Computed values

Compound	Symmetry	Case	Theory	Remark	Result	lab value
YbOBr	P4/nmm	free-standing 2D crystal, 2 layers thick	vdW-DF2	4f levels left out	calculated min. direct gap 4.145 eV	-
BeZn2Te3	Imm2	-	HSE12	-	calculated min. direct gap 3.081 eV	-
Al2BAs3	-	(010)-oriented slab, approximately 11 Å thick, indexed in the ordered unit cell, with P on the outermost As sites	HSE12s	-	calculated min. direct gap 1.464 eV	-
Cu2SnBr6	R-3	free-standing 2D crystal, 4 layers thick	TM	-	calculated min. direct gap 0.556 eV	-
Cs2OsO2Cl4(100) surface	I4/mmm	14.4-Å-thick slab	SG4	-	calculated min. direct gap 1.570 eV	-
CdZn3Se2Te2	P3m1	-	HISS	-	calculated min. direct gap 1.175 eV; hole effective mass (harmonic mean over directions) 0.342 mₑ	-
Na3Ba3As2Bi	-	(10-10)-oriented slab, approximately 7 Å thick, indexed in the unit cell of the ordered structure	HISS	-	calculated min. direct gap 0.656 eV	-
MgHgS2	Pmc21	-	v2-sregTM	-	calculated min. direct gap 1.455 eV	-
PbSnS2	P21/c	free-standing 2D crystal, 2 layers thick	GW (G₀W₀@r2SCAN)	-	calculated min. direct gap 2.168 eV	-
ZnGeN2(110) surface	I-42d	8.0-Å-thick slab	DFT-PBEsol	-	calculated min. direct gap 1.428 eV	bulk ZnGeN2 (Pna21): band gap 3.2 eV
RaCd2P2(101) surface	I4/mmm	12.2-Å-thick slab	hybrid DFT (HSE06)	-	calculated min. direct gap 1.185 eV	-
LaTlSeTe	R3m	(11-20) surface, 4.5 Å film	GW (G₀W₀@r2SCAN)	-	calculated min. direct gap 4.283 eV	-
SnZrO3	R-3	-	GW (G₀W₀@r2SCAN)	-	calculated min. direct gap 4.423 eV	-
Cd3HgS2Se2	R3m	-	N12	-	calculated min. direct gap 0.339 eV	-
MgHfPt2Sb2	I-42d	-	r2SCAN+SOC	doubtful: the gap is so narrow that the bands may be crossed or inverted	calculated min. direct gap 0.057 eV	-
Sc4C2SbTe	P-6m2	(11-20) surface, 6.9 Å film	hybrid DFT (HSE06)	-	calculated min. direct gap 1.202 eV	-